| Crystal | Space group | Functional | Result |
|---|---|---|---|
| RhOCl | Pmmn | r2SCAN+D4, averaged at 300 K | avg. mh* 0.39 m₀ |
| Ca2PdTiO6 | R3 | r2SCAN | net spin moment 0.00 μB per atom |